With rSCAN, we obtain for Pt<sub>6</sub>SnPb [P4/mmm, no. 123] a DOS within ~0.4 eV of E<sub>F</sub> of 0.321 states/eV per atom.
Calculations on Ta2NiS4 [P-3m1] with HSE06+D3(BJ) yield a DOS within ~0.2 eV of E<sub>F</sub> of 0.186 states/eV per atom, a spin polarization around the Fermi energy of -30.83 % and a highest spin moment of any atom of 1.258 μB.
With DFT (PBEsol), we obtain for a two-dimensional (2D) nanosheet of YFeF<sub>6</sub> a valence band maximum below the vacuum level of 7.95 eV.
With HSE06 hybrid DFT, we obtain for a (10-10) slab of AuGa (approximately 10 Å thick) a DOS within ~0.2 eV of E<sub>F</sub> of 0.368 states/eV per atom.